Formula & Space group & Functional & Result \\
\hline
tetragonal NH4AgMoS4 & I-4 & r2SCAN+rVV10 & zz component of the Ag electric-field-gradient tensor in its principal axis system -5.67 ×10²¹ V/m²; Ag-site field-gradient asymmetry parameter 0.00; zz component of the Mo electric-field-gradient tensor in its principal axis system 1.82 ×10²¹ V/m²; Mo-site field-gradient asymmetry parameter 0.00; Mo quadrupolar coupling magnitude 0.971 MHz; frequency of the uppermost Mo NQR line 0.291 MHz \\
V2MoTe5Se & Cm & r2SCAN+rVV10 & zz component of the V electric-field-gradient tensor in its principal axis system -4.83 ×10²¹ V/m²; V-site field-gradient asymmetry parameter 0.62; V quadrupolar coupling magnitude 6.08 MHz; frequency of the uppermost V NQR line 1.25 MHz; zz component of the Mo electric-field-gradient tensor in its principal axis system -10.7 ×10²¹ V/m²; Mo-site field-gradient asymmetry parameter 0.34 \\
monoclinic Tl3La2CeTe6 & C2/m & r2SCAN+rVV10 & zz component of the La electric-field-gradient tensor in its principal axis system 1.19 ×10²¹ V/m²; La-site field-gradient asymmetry parameter 0.07; La quadrupolar coupling magnitude 5.93 MHz; frequency of the uppermost La NQR line 1.27 MHz \\
triclinic NbIBr3Cl & P-1 & r2SCAN+rVV10 & zz component of the Nb electric-field-gradient tensor in its principal axis system -9.56 ×10²¹ V/m²; Nb-site field-gradient asymmetry parameter 0.31; Nb quadrupolar coupling magnitude 73.9 MHz; frequency of the uppermost Nb NQR line 12.2 MHz; zz component of the I electric-field-gradient tensor in its principal axis system 23.3 ×10²¹ V/m²; I-site field-gradient asymmetry parameter 0.83 \\
tetragonal TlInGa2Br8 & I-4m2 & r2SCAN+rVV10 & zz component of the Tl electric-field-gradient tensor in its principal axis system -4.82 ×10²¹ V/m²; Tl-site field-gradient asymmetry parameter 0.00; zz component of the In electric-field-gradient tensor in its principal axis system -2.00 ×10²¹ V/m²; In-site field-gradient asymmetry parameter 0.00; In quadrupolar coupling magnitude 37.4 MHz; frequency of the uppermost In NQR line 6.23 MHz \\
monoclinic Ca2MgBi2 & P2_1/c & r2SCAN+rVV10 & zz component of the Mg electric-field-gradient tensor in its principal axis system 1.05 ×10²¹ V/m²; Mg-site field-gradient asymmetry parameter 0.53; Mg quadrupolar coupling magnitude 5.03 MHz; frequency of the uppermost Mg NQR line 1.44 MHz \\
rhombohedral Ac2MgVO6 & R-3 & r2SCAN+U & zz component of the Mg electric-field-gradient tensor in its principal axis system 0.189 ×10²¹ V/m²; Mg-site field-gradient asymmetry parameter 0.00; Mg quadrupolar coupling magnitude 0.909 MHz; frequency of the uppermost Mg NQR line 0.273 MHz; zz component of the Ac electric-field-gradient tensor in its principal axis system 2.31 ×10²¹ V/m²; Ac-site field-gradient asymmetry parameter 0.00 \\
monoclinic BaMgGeS4 & P2_1/m & r2SCAN+rVV10 & zz component of the Ba electric-field-gradient tensor in its principal axis system -4.07 ×10²¹ V/m²; Ba-site field-gradient asymmetry parameter 0.38; Ba quadrupolar coupling magnitude 23.2 MHz; frequency of the uppermost Ba NQR line 11.9 MHz; zz component of the Mg electric-field-gradient tensor in its principal axis system -1.08 ×10²¹ V/m²; Mg-site field-gradient asymmetry parameter 0.78 \\
BaLaIn2Sn2 & P-3m1 & r²SCAN & zz component of the Ba electric-field-gradient tensor in its principal axis system 4.09 ×10²¹ V/m²; Ba-site field-gradient asymmetry parameter 0.00; Ba quadrupolar coupling magnitude 23.3 MHz; frequency of the uppermost Ba NQR line 11.7 MHz; zz component of the La electric-field-gradient tensor in its principal axis system 4.12 ×10²¹ V/m²; La-site field-gradient asymmetry parameter 0.00 \\
cubic Ca6Si2ON & Fm-3m & r²SCAN & zz component of the Ca electric-field-gradient tensor in its principal axis system -6.92 ×10²¹ V/m²; Ca-site field-gradient asymmetry parameter 0.00; Ca quadrupolar coupling magnitude 6.83 MHz; frequency of the uppermost Ca NQR line 1.46 MHz; zz component of the Si electric-field-gradient tensor in its principal axis system 0.00 ×10²¹ V/m²; zz component of the O electric-field-gradient tensor in its principal axis system 0.00 ×10²¹ V/m² \\
orthorhombic LaCuZn2Ga & Imm2 & r²SCAN & zz component of the La electric-field-gradient tensor in its principal axis system 7.00 ×10²¹ V/m²; La-site field-gradient asymmetry parameter 0.18; La quadrupolar coupling magnitude 34.9 MHz; frequency of the uppermost La NQR line 7.44 MHz; zz component of the Cu electric-field-gradient tensor in its principal axis system 1.38 ×10²¹ V/m²; Cu-site field-gradient asymmetry parameter 0.35 \\
cubic Mg3Si6P8 & P4_332 & r²SCAN & zz component of the Si electric-field-gradient tensor in its principal axis system 3.14 ×10²¹ V/m²; Si-site field-gradient asymmetry parameter 0.76 \\